First-principles data

Ge1 Mg14 N12 Si1 [I222]
functional: BLYP
CBM effective mass: 0.22 m_0

C3 Ge2 Si4 Sn1 [P3m1], V_C^{0} (site 2 of 3), supercell size: 30 atoms, reference: pure elements
functional: WC
remark: doubtful: it includes the strain energy of another functional's geometry
formation energy E_f: 0.4 eV

Cd1 Mg2 O3(010) surface [Immm], 8.9 Å thick
functional: MACE-MPA-0 (machine-learned potential)
surface energy γ: 0.5 J/m2

SnSi4C5 [P3m1], neutral C vacancy (site 3 of 5), 30-atom cell, from the pure elements
functional: PBE
formation energy E_f: 0.2 eV

Mg1 N2 Si1(11-20) surface [P3m1], 7.8 Å thick
functional: PBE
average nearest-neighbour interatomic distance: 1.777 Å
extent of the slab's atomic coordinates along the surface normal: 6.813 Å
smallest interatomic separation: 1.635 Å

Ge1 Si7 [Cm]
functional: r2SCAN
unit cell dimension a: 12.82 Å
cell length b: 3.869 Å
c lattice constant: 6.696 Å
angle between the a and c axes of the conventional cell: 100.0 °

Fe4 Hf1 Sc1 [F-43m], Sc_Fe^{0}, supercell size: 24 atoms, reference: pure elements
functional: PBEsol
formation energy E_f: 1.6 eV

rock-salt SnP [Fm-3m], Sb substituting for Sn, 1 in 16
functional: AM05
remark: doubtful: it includes the strain energy of another functional's geometry
energy of substitution: 0.2 eV

Co1 Ge1 Ni1 Si1(100) surface [P2_1], 13.5 Å thick
functional: LDA
electron work function: 4.8 eV

tetragonal LaC2 [I4/mmm]
functional: r2SCAN
average DOS within approximately ±0.4 eV of the Fermi level: 0.325 states/eV per atom

Co1 Ni1 Si4 [R-3m], Pt_Co, on 1 of 4 sublattice sites
functional: PET-OMat-S (machine-learned potential)
energy of substitution: 0.3 eV

V2MnCoSb2 [R3m], (11-20) surface, 6.2 Å film
functional: r2SCAN
remark: doubtful
electron work function: 4.3 eV

Ge1 In1 O7 Sc1 Si1 [P1], P_O (site 2 of 7), on 1 of 21 sublattice sites
functional: r2SCAN
remark: doubtful: it includes the strain energy of another functional's geometry
energy of substitution: 5.7 eV

TiNiCu [I4mm], (110) surface, 4.4 Å film
functional: EAM (force field)
surface energy γ: 1.6 J/m2

Mo1 S1 Se1, Se_S^{0} in a sheet, 36 atoms/cell
functional: HSE06
remark: doubtful
CBM depth below vacuum: 3.6 eV

Cs2 F6 Mn1 [Fm-3m], V_Cs^{0}, 36 atoms/cell
functional: PBEsol
total magnetization of the cell: 11 Bohr magnetons
maximum site-projected spin moment: 2.480 Bohr magnetons

As1 Ga2 In2 P3 [Amm2]
functional: WC
CBM effective mass: 0.05 m_0

C3 Hf5 N2 [R-3m], V_C^{0} (site 2 of 2), 30 atoms/cell
functional: r2SCAN
remark: doubtful: the average over energy may be far from the value at the Fermi level itself, and can even change the other way
average DOS within approximately ±0.4 eV of the Fermi level: 0.241 states/eV per atom

CuPt-ordered InGaAs2 [R3m], V_In^{0}, 28 atoms/cell
functional: r2SCAN+D3(BJ)-ATM
remark: doubtful: the moment doesn't fit the electron count, so bands are partly filled on this k-mesh
total magnetization of the cell: 0.819 Bohr magnetons
maximum site-projected spin moment: 0.292 Bohr magnetons

TaVO5 [P21/m], N substituting for O (site 2 of 5), 10% N
functional: r2SCAN
total magnetization of the cell: 1 Bohr magnetons

Al2 As7 Ga3 In2 [P1], In_Al^{0} (site 2 of 2), 28 atoms/cell
functional: HSE06
computed largest E_g near the Fermi energy: 1.301 eV
computed ε(lowest unoccupied) − ε(highest occupied): 1.301 eV

Bi1 Mg1 Sb1 Y1 [P4/nmm], V_Sb^{0}, supercell size: 32 atoms, reference: pure elements
functional: PBE
formation energy E_f: 2.2 eV

LaYO3 [P3m1], neutral O vacancy (3-fold site), 30-atom cell, from the pure elements
functional: SevenNet-l3i5+D3(BJ) (machine-learned potential)
formation energy E_f: 6.7 eV

1T-TiSe2 [P-3m1], two-dimensional crystal, 3-layer stack
functional: rev-vdW-DF2
electron work function: 5.6 eV